Calculated properties

When a surface O atom (bonded to 2 Zr, and to B of the adsorbate; level with the adsorbate-free surface's top heavy atom) beside intact adsorbed BCl3 on clean m-ZrO2(-111) (adsorbate coverage of 0.75 per nm²) is calculated with r2SCAN+rVV10, the shortest O-Zr bond distance is 2.12 Å, the longest O-Zr bond distance is 2.21 Å and the O(surface)-B(adsorbate) bond distance is 1.37 Å.